Simulation summary

ωB97M-V/SMD//B3LYP-D4 with 12 explicit outer waters and a learned potential's vibrations run on aqueous conversion of [Pb(NH3)4(H2O)]²⁺ (square pyramidal, singlet) to [Pb(NH3)4]²⁺ (seesaw, singlet), stoichiometry completed with H₂O(l) (remark: not checked against measurements; unsure by about 10 kJ/mol) finished: standard Gibbs energy change at 25 °C = 30.0 kJ/mol